Calculated properties

Task: estimate the rev-vdW-DF2 result for MoReS₂Se₂ (space group Cm, monoclinic).
Answer: density of states within about 0.2 eV of the Fermi energy 0.444 states/eV per atom

Q: What does GGA-PBE give for the (0 1 0) facet of Zr₂NbMoC₄ (space group C2/m, monoclinic) (d_slab = 8.0 Å)?
A: The density of states within about 0.2 eV of the Fermi energy is 0.396 states/eV per atom.

Task: estimate the r²SCAN result for the (1 1 1) facet of yttrium hexaboride (YB₆) (space group Pm3̄m, cubic) (d_slab = 9.5 Å).
Answer: density of states within about 0.2 eV of the Fermi energy 0.074 states/eV per atom

Q: What does AM05 give for the (0 0 1) facet of ordered W₀.₅Mo₀.₅ (space group P2₁/m, monoclinic) (d_slab = 20.7 Å)?
A: The density of states within about 0.2 eV of the Fermi energy is 0.619 states/eV per atom.

Task: estimate the GGA-PBE result for the (1 0 0) facet of Ge₃C (space group P4̄m2, tetragonal) (d_slab = 16.3 Å).
Answer: density of states within about 0.2 eV of the Fermi energy 0.126 states/eV per atom

Q: What does AM05 give for the (110) surface of tetragonal WSi2 (space group I4/mmm) (11.3 Å film)?
A: The density of states within about 0.2 eV of the Fermi energy is 0.452 states/eV per atom.

Task: estimate the DFT-LDA result for a two-dimensional structure of ordered Hf₀.₅Zr₀.₅S₁.₅Te₀.₅ (space group Cm, monoclinic) (5-layer stack).
Answer: density of states within about 0.2 eV of the Fermi energy 0.117 states/eV per atom

Q: What does r2SCAN+rVV10 give for a two-dimensional structure of TiSnSe₄ (space group C2/m, monoclinic) (3-layer stack)?
A: The density of states within about 0.2 eV of the Fermi energy is 0.214 states/eV per atom.

Task: estimate the PW91 result for the (1 0 0) facet of CuAs₂ (space group Pnnm, orthorhombic) (d_slab = 11.9 Å).
Answer: density of states within about 0.2 eV of the Fermi energy 0.362 states/eV per atom

Task: estimate the rev-vdW-DF2 result for a two-dimensional structure of HfPtSe₃Te (space group Pm, monoclinic) (1-layer-thick film).
Answer: density of states within about 0.2 eV of the Fermi energy 0.304 states/eV per atom

Task: estimate the GGA-PBE result for the (0001) facet of FeCo₂ (space group P3̄m1, trigonal) (d_slab = 12.3 Å).
Answer: density of states within about 0.2 eV of the Fermi energy 1.267 states/eV per atom, spin polarization near the Fermi level -71.85 % and largest local magnetic moment (spin contribution) 2.485 Bohr magnetons

Q: What does r²SCAN give for the (110) surface of MgNi2Ga (space group Fm-3m) (8.3 Å film)?
A: The density of states within about 0.2 eV of the Fermi energy is 0.477 states/eV per atom.

Task: estimate the GGA-PBEsol result for La₂Ni₂In (space group P4/mbm, tetragonal).
Answer: density of states within about 0.2 eV of the Fermi energy 0.656 states/eV per atom

Task: estimate the DFT-LDA result for a two-dimensional structure of TiZrNTe₂ (space group R3m, rhombohedral) (2-layer stack).
Answer: density of states within about 0.2 eV of the Fermi energy 0.389 states/eV per atom

Q: What does GGA-PBE give for the (0001) surface of 4H-Ag (space group P63/mmc) (12.1 Å film)?
A: The density of states within about 0.2 eV of the Fermi energy is 0.287 states/eV per atom.

Q: What does GGA-PBE give for NiAs-type MoN (space group P63/mmc)?
A: The density of states within about 0.2 eV of the Fermi energy is 0.787 states/eV per atom and the Fermi velocity averaged over the Fermi surface is 3.721 10⁵ m/s.

Task: estimate the GGA-PBE result for the (0 1 0) facet of CoFe (space group Cmmm, orthorhombic) (d_slab = 8.1 Å).
Answer: density of states within about 0.2 eV of the Fermi energy 0.961 states/eV per atom, spin polarization near the Fermi level -69.66 % and largest local magnetic moment (spin contribution) 2.854 Bohr magnetons

Task: estimate the GGA-PBEsol result for the (1 1 0) facet of Hf₂ZrCN₂ (space group I4mm, tetragonal) (d_slab = 4.5 Å).
Answer: density of states within about 0.2 eV of the Fermi energy 0.410 states/eV per atom

Task: estimate the GGA-PBEsol result for the (0 1 0) facet of Mn₃As₂ (space group C2/m, monoclinic) (d_slab = 6.9 Å).
Answer: density of states within about 0.2 eV of the Fermi energy 0.787 states/eV per atom, spin polarization near the Fermi level -6.41 % and largest local magnetic moment (spin contribution) 3.086 Bohr magnetons

Task: estimate the GGA-PBE result for the (1 0 0) facet of TiNbO₄ (space group Cmmm, orthorhombic) (d_slab = 6.6 Å).
Answer: density of states within about 0.2 eV of the Fermi energy 0.453 states/eV per atom

Q: What does GGA-PBEsol give for the (110) surface of PbGe (space group F-43m) (9.1 Å film) (remark: doubtful)?
A: The density of states within about 0.2 eV of the Fermi energy is 0.171 states/eV per atom.

Q: What does DFT-LDA give for the (1 1 0) facet of strontium disilicide (SrSi₂) (space group I4₁/amd, tetragonal) (d_slab = 7.7 Å)?
A: The density of states within about 0.2 eV of the Fermi energy is 0.462 states/eV per atom.

Q: What does GGA-PBEsol give for the (11-20) surface of theta-TaN (space group P-6m2) (8.8 Å film)?
A: The density of states within about 0.2 eV of the Fermi energy is 0.507 states/eV per atom.

Task: estimate the GGA-PBEsol result for MoFe₂B₄ (space group Immm, orthorhombic).
Answer: density of states within about 0.2 eV of the Fermi energy 0.531 states/eV per atom, spin polarization near the Fermi level -62.03 % and largest local magnetic moment (spin contribution) 0.716 Bohr magnetons